Simulation summary

Q: What does ωB97M-V//r2SCAN+rVV10 give for the reaction Sc(Me2amd)* + F* + H(Me2amd)(g) → Sc(Me2amd)2* + HF(g) (Me2amd = N,N'-dimethylacetamidinate) at a top Sc atom (originally bonded to 5 F) on ScF3(100) at its fivefold site (periodic surface cell, 1.62 nm² in area) (remark: not checked against measurements; a state may be metastable; crowded by its periodic images)?
A: The reaction energy of the ligand's uptake is 1.35 eV.

Task: estimate the ωB97M-V//ωB97X-D3(BJ) result for the gas-phase dissociation RuFCl2 → RuFCl + Cl (remark: not checked against measurements).
Answer: bond dissociation energy at 0 K 2.34 eV

Q: What does harmonic transition-state theory on r2SCAN+rVV10//rev-vdW-DF2 give for the reaction TiCp(NH)Cl* → Ti(HCl)CpN* on N/Ti-terminated TiN(100) (remark: the same calculation in rev-vdW-DF2 missed its lab check on barriers; probably too high; only an estimate, as no saddle converged)?
A: The log10 of the forward rate constant in s⁻¹ (200 °C) is -56.4, the log10 of the forward rate constant in s⁻¹ (300 °C) is -43.6 and the log10 of the forward rate constant in s⁻¹ (400 °C) is -34.5.

Q: What does GGA-PBEsol give for the Cl adatom on the (111) surface of copper (Fm-3m) (stepped (557) surface, no reconstruction, close-packed A steps separated by 12.4 Å terraces, Cl adsorbed every 7.6 Å along the step in a threefold fcc site formed by 1 edge and 2 terrace Cu atoms)?
A: The height above the unrelaxed step edge is 1.77 Å, the offset from the unrelaxed step edge towards the lower terrace is -1.33 Å and the shortest Cl-Cu distance is 2.29 Å.

Task: estimate the r2SCAN molecular dynamics result for the recoil ejection of F from the surface of bare p(2×2) buckled-dimer (100) surface of silicon modified by adding 1.7 HF per square nanometer (outermost F coordinated to 1 Si of the surface, kicked straight out along the normal, lateral cell area 1.18 nm², 0 K) (remark: this method missed its lab check on differences between elements' cohesive energies; from the kinematics of one elastic head-on hit from behind, so not a sputtering threshold).
Answer: minimum He ion energy to give the threshold recoil 11.7 eV, minimum Ne ion energy to give the threshold recoil 6.72 eV, minimum Ar ion energy to give the threshold recoil 7.68 eV, minimum Kr ion energy to give the threshold recoil 11.1 eV, minimum Xe ion energy to give the threshold recoil 15.2 eV and minimum electron energy to give the threshold recoil 55.1 keV

Q: What does r2SCAN+rVV10 give for vacancy-compensated Ba-doped Pca2₁ Hf0.5Zr0.5O2, Ba on 3.12% of cation sites and vacancies on 1.56% of O sites ((001) film, -2% biaxial strain, one Zr16Hf15BaO63 SQS) (remark: not checked against measurements)?
A: The lattice constant a is 5.167 Å, the lattice constant b is 4.942 Å and the lattice constant c is 5.158 Å.

Q: What does ωB97X-D3(BJ) give for gaseous RuCl(OH) (name: chloro(hydroxo)ruthenium)?
A: The Hirshfeld charge on the Ru atom is 0.56 e, the Hirshfeld charge on the Cl atom is -0.31 e, the Hirshfeld charge on the hydroxo ligand is -0.25 e, the Hirshfeld spin population on the Ru atom is 3.48, the Hirshfeld spin population on the Cl atom is 0.23 and the Hirshfeld spin population on the hydroxo ligand is 0.30.

Q: What does rev-vdW-DF2 on r2SCAN+rVV10 geometries give for the reaction Si-C + HF → Si-F + H-C of one molecule with one Si-C bond in non-crystalline SiCN hydrogenated to 21 at.% H (cell formula Si46N32C26H28) (for the bond with the lowest-energy transition state found) (remark: barely checked against measurements; the glass is a bond-switching model; this glass's gap and easiest reactions may be those of defects; probably about 0.2 eV too low, to judge by coupled cluster on molecules)?
A: The activation barrier (from the molecule's lowest state beside the bond) is 0.27 eV.